Computed values

V3SeBr7 [Cm, No. 8] | r²SCAN+U+rVV10 | energy of formation -0.98 eV per atom
SnNiHf10Sb4 [I422, No. 97] | r²SCAN | energy of formation -0.52 eV per atom
C20H16N2 [P21, No. 4] | r²SCAN+rVV10 | energy of formation 0.03 eV per atom
TaNbW2 [P4/mmm] | r²SCAN | energy of formation -0.07 eV per atom
PuPtRa2O6 [Fm-3m, No. 225] | r²SCAN+U | energy of formation -2.56 eV per atom
Ag5Zn6Al [C2/m] | r²SCAN | energy of formation -0.01 eV per atom
Ag2BaSe2 [Pnma, No. 62] | r²SCAN+rVV10 | energy of formation -1.05 eV per atom
Au3Ca2Sb [Pmm2, No. 25] | r²SCAN | energy of formation -0.79 eV per atom
Zn3Ni2Sc2 [C2/m, No. 12] | r²SCAN | energy of formation -0.37 eV per atom
Ru2TaCa [P4/mmm, No. 123] | r²SCAN | energy of formation -0.21 eV per atom
Na2TiB2O6 [C2/m, No. 12] | r²SCAN | energy of formation -2.68 eV per atom
ScAc3P2N6 [P-3m1, No. 164] | r²SCAN | energy of formation -1.47 eV per atom
Au4AgCa3 [P4/mmm, No. 123] | r²SCAN | energy of formation -0.66 eV per atom
K2AgGeBr5 [Cmc21] | r²SCAN+rVV10 | energy of formation -1.16 eV per atom
Au2Ag3Zr2 [Cmmm, No. 65] | r²SCAN | energy of formation -0.25 eV per atom
Ga5Cu2Sc5 [C2/m, No. 12] | r²SCAN | energy of formation -0.59 eV per atom
AgAsS2 [P21] | r²SCAN | energy of formation -0.15 eV per atom
CuRhCo2Zr8 [C222, No. 21] | r²SCAN | energy of formation -0.25 eV per atom
LaSb3S6 [P21/m, No. 11] | r²SCAN+rVV10 | energy of formation -0.87 eV per atom
U3CeK4S8 [R-3m, No. 166] | r²SCAN+rVV10 | energy of formation -1.87 eV per atom
Sc5RbTe8 [C2/m, No. 12] | r²SCAN+rVV10 | energy of formation -1.47 eV per atom
Ga3Rh2Ru [P-3m1, No. 164] | r²SCAN | energy of formation -0.64 eV per atom
Ga5CoTi [P4/mmm, No. 123] | r²SCAN | energy of formation -0.32 eV per atom
half-Heusler PbAuSc | r²SCAN | energy of formation -0.66 eV per atom